Formula; System; Theory; Remark; Quadrupole coupling C_Q of ¹⁷O [MHz]
low-density amorphous InGaZnO₄ (5.24 g/cm³); "O atom (bonded to 3 In; 3.76 Å from the defect) at an O vacancy (charge +2; the missing O was bonded to 1 In, 1 Ga and 1 Zn; nearest metals In at 2.5 Å, Zn at 2.7 Å, Ga at 2.8 Å, Zn at 3.0 Å and In at 3.1 Å)"; HSE06 on r²SCAN geometries; "such values missed their lab check; a learned potential made the glass"; 5.06